FeV2O4 (Fd-3m) by optB86b-vdW -> magnetic moment 0.0 μB/atom; vs expt.: saturation moment per atom = 0.279 μB (spinel, 4.2 K)
CeRhAs (Pnma) by optB86b-vdW -> magnetic moment 0.0 μB/atom
half-Heusler NiSbTi by r2SCANh (remark: in its own antiferromagnetic order) -> magnetic moment 0.0 μB/atom
trigonal Co₄Nb₂O₉ (P-3c1) by LDA (remark: in its own antiferromagnetic order) -> magnetic moment 0.0 μB/atom
filled skutterudite CaFe₄Sb₁₂ by PBEsol -> magnetic moment 0.1 μB/atom
hexagonal GePd₂ by r2SCANh -> magnetic moment 0.0 μB/atom
hexagonal AgGeYb (P-62m) by PBE+D3 -> magnetic moment 0.0 μB/atom
Heusler MnNi₂Sn (Fm-3m) by rVV10 -> magnetic moment 1.0 μB/atom; vs expt.: saturation moment per atom = 1.05 μB (L2_1 Heusler)
NaCl-type gadolinium monoarsenide by HSE06+D3 (remark: in its own antiferromagnetic order) -> magnetic moment 0.0 μB/atom
orthorhombic CrAs (chromium monoarsenide) (Pnma) by BLYP (remark: in its own antiferromagnetic order) -> magnetic moment 0.0 μB/atom; vs expt.: CrAs (zincblende, F-43m): saturation moment per atom = 1.5 μB (film, 300 K, epitaxial on GaAs(001), field in plane, SQUID magnetometry)
beta-pyrochlore O₆Os₂Rb by B3LYP (remark: in its own antiferromagnetic order) -> magnetic moment 0.0 μB/atom
double perovskite barium nickel tungstate by r2SCAN+rVV10 (remark: in its own antiferromagnetic order) -> magnetic moment 0.0 μB/atom
A15 SnV₃ (Pm-3n) by r2SCAN0 (remark: in its own antiferromagnetic order) -> magnetic moment 0.0 μB/atom
cubic GeMnRu₂ (Fm-3m) by r2SCAN+rVV10 (remark: in its own antiferromagnetic order) -> magnetic moment 0.0 μB/atom
rhombohedral bismuth iron oxide by rVV10 (remark: in its own antiferromagnetic order) -> magnetic moment 0.0 μB/atom; vs expt.: BiFeO3 (perovskite): saturation moment per atom = 0.01 μB (in a saturating field, 5 K, weak ferromagnetism of canted antiferromagnet, epitaxial film, SQUID magnetometry)
triclinic Cu₆La₄MnS₁₀ (P-1) by r2SCANh (remark: in its own antiferromagnetic order) -> magnetic moment 0.0 μB/atom
Cr (Im-3m) by r2SCANh (remark: in its own antiferromagnetic order) -> magnetic moment 0.0 μB/atom
monoclinic MoO2 (P21/c) by BEEF-vdW -> magnetic moment 0.0 μB/atom
orthorhombic BaFe₂Se₃ (Pnma) by AM05 (remark: in its own antiferromagnetic order) -> magnetic moment 0.0 μB/atom
filled skutterudite Fe₄LaSb₁₂ by BEEF-vdW -> magnetic moment 0.1 μB/atom
Ca2CuO3 (Immm) by rVV10 (remark: in its own antiferromagnetic order) -> magnetic moment 0.0 μB/atom
double perovskite cesium sodium iron chloride (Fm-3m) by optB86b-vdW (remark: in its own antiferromagnetic order) -> magnetic moment 0.0 μB/atom
cubic C₆Cr₂₃ (Fm-3m) by HSE06+D3 -> magnetic moment 0.1 μB/atom
B2 RuAl (Pm-3m) by optB88-vdW -> magnetic moment 0.0 μB/atom